Simulation summary

| Crystal | Symmetry | Case | Method | Remark | Result |
|---|---|---|---|---|---|
| Li11CuMo6O24 | P1 | (10-1) surface | r2SCAN | - | E_surf 0.5 J m-2 |
| K4Ti3Cl10 | P21/c | - | r²SCAN+U | - | net magnetic moment μ 0.0 μB/atom |
| VO | C2/m | - | r²SCAN+U | - | maximum local magnetic moment 1.82 Bohr magnetons; Js 0.00 T; abs(P(EF)) 0.00 %; E(lowest non-FM order) − E(FM) -287 meV per magnetic atom |
| MgNiO3 | R-3 | - | r²SCAN+U | - | D_calc 4.68 g cm⁻³; signed distance to the hull of all other phases (positive above) 78 meV per atom |
| (010)-oriented Si5O4N4 surface | Pmc21 | - | PBEsol | - | E_surf 1.7 J m-2 |
| ScTa24As16S16 | Pm | - | r2SCAN | - | K0 107 GPa |
| TcGa2Al | P42/mnm | - | r2SCAN | the magnetic order is undecided | net magnetic moment μ 0.2 μB/atom |
| RbPd3GeSi | Ima2 | - | r2SCAN | - | K0 91 GPa |